Simulation summary

r2SCAN + SOC run on GaBiO2S in P4mm finished: S (undoped, τ ∝ 1/DOS, 900 K) = -952 μV K⁻¹
r2SCAN run on erbium vanadate in I41/amd finished: ωLO,max = 974 1/cm
r2SCAN run on molybdic anhydride in Pc finished: refractive index for light polarized at θ = 76° from z and φ = 0° from x = 1.945, refractive index for light polarized at θ = 14° from z and φ = 180° from x = 2.504, refractive index for polarisation parallel to the b-axis = 2.553 [observed: MoO3 (Pnma): refractive index = 2.3]
r2SCAN run on monoclinic lead(II) selenate finished: mean force-constant self-term for Pb = 72 N/m, mean force-constant self-term for Se = 904 N/m, mean force-constant self-term for O = 241 N/m
r2SCAN and r2SCAN+rVV10 run on AlGaMgTe2Se2 in C2 finished: clamped-ion dielectric permittivity ε(∞) = 6.30, ionic part of the relative permittivity = 2.64, refractive index = 2.51, birefringence Δn = 0.041, reflectance in the transparent region below the gap = 0.185, electronic part of the polarisability (αel) = 30.5 Å³ per formula unit
r2SCAN run on α-barium aluminum pentafluoride finished: rms displacement of Ba along the a axis at 298 K = 0.097 Å, square root of the b-axis mean-square displacement of Ba at 298 K = 0.092 Å, Ba c-axis RMS displacement at 298 K = 0.087 Å, rms displacement of Al along the a axis at 298 K = 0.087 Å, square root of the b-axis mean-square displacement of Al at 298 K = 0.084 Å, Al c-axis RMS displacement at 298 K = 0.077 Å
r2SCAN + SOC run on HgAsP in P3m1, conduction-band electrons (remark: The undoped crystal's own electrons and holes change the coefficient by 10 μV/K or more up to 10¹⁸ per cm³ at 600 K and up to 10¹⁹ at 900 K, and the second set's often at heavier doping and lower temperature too. Those values hang on the gap, and on giving electrons and holes the same relaxation time. r2SCAN usually makes a gap too narrow. HSE06 gives these bands a gap of 0.61 eV) finished: thermoelectric power (TEP) at 600 K with doping of 1e+18 per cubic centimetre = -334 μV K⁻¹, thermoelectric power (TEP) at 600 K with doping of 1e+19 per cubic centimetre = -338 μV K⁻¹, thermoelectric power (TEP) at 600 K with doping of 1e+20 per cubic centimetre = -174 μV K⁻¹, thermoelectric power (TEP) at 600 K with doping of 1e+21 per cubic centimetre = -70 μV K⁻¹
r2SCAN run on Ni2SrP2 in I4/mmm finished: superconducting Tc for a Coulomb pseudopotential of 0.10 = 4.0 K, superconducting Tc for a Coulomb pseudopotential of 0.16 = 1.7 K
r2SCAN run on fergusonite ytterbium orthoniobate, absolute temperature 600 K finished: median mean free path of heat carriers = 8.6 nm, median vg of heat-carrying phonons = 2.8 km s⁻¹, median phonon lifetime (heat-carrying modes) = 2.7 ps
r2SCAN run on Er2O2Se in P-3m1 finished: mean force-constant self-term for Er = 219 N/m, mean force-constant self-term for O = 175 N/m, mean force-constant self-term for Se = 123 N/m
HSE06 + SOC run on anti-CdI2-type ditantalum carbide finished: intrinsic carrier concentration at 300 K = 5.7e+20 cm⁻³, intrinsic carrier concentration at 600 K = 6.4e+20 cm⁻³, intrinsic carrier concentration at 900 K = 7.5e+20 cm⁻³
r2SCAN run on CuAu-ordered AlGaAs2 in P-4m2 finished: Raman shift of the strongest line = 248 1/cm, area percentage of the strongest Raman peak = 44, Raman efficiency dS/dΩ of the most intense line = 1000 ×10⁻⁹ per cm per sr, Raman scattering efficiency integrated over the whole spectrum = 2300 ×10⁻⁹ per cm per sr, average high-frequency dielectric constant ε∞ = 9.73
r2SCAN+U run on ScGeMoO6 in P42nm finished: mean force-constant self-term for Sc = 251 N/m, mean force-constant self-term for Ge = 357 N/m, mean force-constant self-term for Mo = 489 N/m, mean force-constant self-term for O = 235 N/m
r2SCAN run on zinc tantalate in Pbcn finished: percent expansion of the a axis for 1% volume expansion = 0.35, Δb/b (%) per 1% ΔV/V = 0.42, percent expansion of the c axis for 1% volume expansion = 0.23
r2SCAN+U+rVV10 and HSE06 run on MnI2 in P-3m1 finished: clamped-ion dielectric permittivity ε(∞) = 4.52, ionic part of the relative permittivity = 3.86, refractive index = 2.13, birefringence Δn = 0.185, reflectance in the transparent region below the gap = 0.130, electronic part of the polarisability (αel) = 13.1 Å³ per formula unit
r2SCAN + SOC run on LiCdBO3 in P-6, electrons finished: thermoelectric power (TEP) at 600 K with doping of 1e+18 per cubic centimetre = -492 μV K⁻¹, thermoelectric power (TEP) at 600 K with doping of 1e+19 per cubic centimetre = -297 μV K⁻¹, thermoelectric power (TEP) at 600 K with doping of 1e+20 per cubic centimetre = -123 μV K⁻¹
r2SCAN + SOC run on LaAgSnTe3 in P21/m, electrons (remark: The undoped crystal's own electrons and holes change the coefficient by 10 μV/K or more up to 10¹⁸ per cm³ at 900 K, and the second set's often at heavier doping and lower temperature too. Those values hang on the gap, and on giving electrons and holes the same relaxation time. r2SCAN usually makes a gap too narrow. HSE06 gives these bands a gap of 1.10 eV) finished: thermoelectric power (TEP) at 900 K with doping of 1e+18 per cubic centimetre = -453 μV K⁻¹, thermoelectric power (TEP) at 900 K with doping of 1e+19 per cubic centimetre = -482 μV K⁻¹, thermoelectric power (TEP) at 900 K with doping of 1e+20 per cubic centimetre = -290 μV K⁻¹, thermoelectric power (TEP) at 900 K with doping of 1e+21 per cubic centimetre = -113 μV K⁻¹
HSE06 + SOC run on InIrRuTi in F-43m finished: intrinsic carrier concentration at 300 K = 3.4e+17 cm⁻³, intrinsic carrier concentration at 600 K = 1e+19 cm⁻³, intrinsic carrier concentration at 900 K = 4.1e+19 cm⁻³
r2SCAN + SOC run on WO5Se in Cc, p-type conduction finished: thermoelectric power (TEP) at 600 K with doping of 1e+18 per cubic centimetre = 736 μV K⁻¹, thermoelectric power (TEP) at 600 K with doping of 1e+19 per cubic centimetre = 537 μV K⁻¹, thermoelectric power (TEP) at 600 K with doping of 1e+20 per cubic centimetre = 340 μV K⁻¹, thermoelectric power (TEP) at 600 K with doping of 1e+21 per cubic centimetre = 148 μV K⁻¹
r2SCAN run on magnesium metaborate in C2/c finished: F_vib(50 K) = 116 meV/atom, F_vib(100 K) = 116 meV/atom, F_vib(200 K) = 113 meV/atom, F_vib(298 K) = 106 meV/atom, F_vib(600 K) = 58 meV/atom, F_vib(1000 K) = -53 meV/atom
r2SCAN + SOC run on ZnSiP in C2/m (remark: The undoped crystal's own electrons and holes change the coefficient by 10 μV/K or more up to 10¹⁹ per cm³ at 300 K, up to 10²⁰ at 600 K and up to 10²⁰ at 900 K, and the second set's often at heavier doping and lower temperature too. Those values, of which some even have their sign reversed, hang on the overlap, and on giving electrons and holes the same relaxation time. r2SCAN can close a real gap. HSE06 gives these bands a gap of 0.37 eV) finished: Seebeck coeff. (intrinsic, 3rd most conductive direction, 300 K) = -2 μV K⁻¹, Seebeck coeff. (intrinsic, 3rd most conductive direction, 600 K) = -52 μV K⁻¹, Seebeck coeff. (intrinsic, 3rd most conductive direction, 900 K) = -134 μV K⁻¹
r2SCAN run on LaBa2SbO6 in R-3 finished: ωLO,max = 680 1/cm
r2SCAN + SOC run on CuAs3O8 in C2/m, conduction-band electrons (remark: The undoped crystal's own electrons and holes change the coefficient by 10 μV/K or more up to 10¹⁹ per cm³ at 300 K, up to 10²⁰ at 600 K and up to 10²⁰ at 900 K, and the second set's often at heavier doping and lower temperature too. Those values hang on the gap, and on giving electrons and holes the same relaxation time. r2SCAN usually makes a gap too narrow. HSE06 gives these bands a gap of 0.96 eV) finished: highest power factor normalised by the relaxation time at 300 K = 6.7 ×10¹⁰ W/(m K² s), highest power factor normalised by the relaxation time at 600 K = 13 ×10¹⁰ W/(m K² s), highest power factor normalised by the relaxation time at 900 K = 19 ×10¹⁰ W/(m K² s)
PBEsol run on inverse Heusler NiFe2Si finished: Drude plasma energy ħω_p in the majority-spin channel = 5.1 eV, majority-spin density of states at the Fermi level = 0.24 per eV per atom, electron-phonon coupling strength in the majority-spin channel = 0.26, majority-spin transport electron-phonon coupling constant = 0.28, ωp for minority-spin electrons = 2.5 eV, Fermi-level DOS of minority-spin electrons = 0.89 per eV per atom